Simulation summary

G₀W₀@HSE06 with spin-orbit coupling predicts that Ge1 Se1 Tl1 (R3̄m, no. 166) (start: HSE06) has a G0W0 class margin of 0.16 eV, an E_inv (G0W0, negative for inverted bands) of -0.16 eV and a lasting inversion energy from one-shot GW of -0.16 eV.
G₀W₀@HSE06 with spin-orbit coupling gives ordered SnTe₀.₅S₀.₅ (R3̄m, no. 166) (start: HSE06) a G0W0 class margin of 0.20 eV, an E_inv (G0W0, negative for inverted bands) of 0.20 eV and a lasting inversion energy from one-shot GW of 0.20 eV.
G₀W₀@HSE06 with spin-orbit coupling predicts that tetragonal tungsten disilicide (start: HSE06) has a G0W0 class margin of 0.26 eV.
G₀W₀@HSE06 with spin-orbit coupling gives As1 Ir1 Zr1 (Pnma, no. 62) (start: HSE06) a G0W0 class margin of 0.18 eV, an E_inv (G0W0, negative for inverted bands) of -2.21 eV and a lasting inversion energy from one-shot GW of -0.18 eV.
G₀W₀@HSE06 with spin-orbit coupling gives Bi2PoTeSe (R-3m) (start: HSE06) a G0W0 class margin of 0.05 eV, an E_inv (G0W0, negative for inverted bands) of -1.35 eV and a lasting inversion energy from one-shot GW of -0.05 eV.
G₀W₀@HSE06 with spin-orbit coupling gives As1 Hg1 Na1 (Pnma, no. 62) (start: HSE06) a G0W0 class margin of 0.81 eV, an E_inv (G0W0, negative for inverted bands) of -0.81 eV and a lasting inversion energy from one-shot GW of -0.81 eV.
G₀W₀@HSE06 with spin-orbit coupling predicts that AgGa4GeSb3 (P-43m) (start: HSE06) has a G0W0 class margin of 0.56 eV, an E_inv (G0W0, negative for inverted bands) of -0.56 eV and a lasting inversion energy from one-shot GW of -0.56 eV.
G₀W₀@HSE06 with spin-orbit coupling gives ordered HgTe₀.₅Se₀.₅ (Cmmm, no. 65) (start: HSE06) a G0W0 class margin of 0.24 eV, an E_inv (G0W0, negative for inverted bands) of -0.24 eV and a lasting inversion energy from one-shot GW of -0.24 eV.